crystal & symmetry & system & theory & remark & defect formation enthalpy ΔH$_f$ [eV] \\
\hline
Ga$_7$P$_4$AsSb$_2$ & Cm & neutral gallium-site vacancy (V$_\text{Ga}$) (site 2 of 7), 28-atom simulation cell, with respect to the elemental phases & PBEsol & doubtful: it relaxed to a cell whose proportions differ from the given one's by over 8% & 3.49 \\
AlRu$_4$Ti$_5$ & P4/mmm & neutral aluminum-site vacancy (V$_\text{Al}$), 40-atom simulation cell, with respect to the elemental phases & r²SCAN+D3(BJ) & doubtful: it includes the strain energy of another functional's geometry & 2.10 \\
Ta4CoP & P4/mcc & neutral Co vacancy, 24-atom cell, from the pure elements & r2SCAN & - & 3.11 \\
Mn3AgN & P-4m2 & neutral N-on-Ag antisite, 30-atom cell, from the pure elements & PBEsol & - & 0.14 \\
GaPtV & Cmcm & neutral platinum-site vacancy (v$_\text{Pt}$), 24-atom simulation cell, with respect to the elemental phases & r2SCAN & - & 2.33 \\
CuSrNaF$_6$ & P312 & neutral copper interstitial (Cu$_\text{i}$), 27-atom simulation cell, with respect to the elemental phases & GAM & doubtful: it includes the strain energy of another functional's geometry & -2.47 \\
LiH$_2$SeI & Pmma & neutral hydrogen interstitial (H$_\text{i}$), 40-atom simulation cell, with respect to the elemental phases & PBEsol & - & 1.33 \\
AlAgGeS$_4$ & I$\bar{4}$ & neutral germanium-site vacancy (V$_\text{Ge}$), 35-atom simulation cell, with respect to the elemental phases & r²SCAN+D3(BJ)+SOC & doubtful: it includes the strain energy of another functional's geometry & 3.59 \\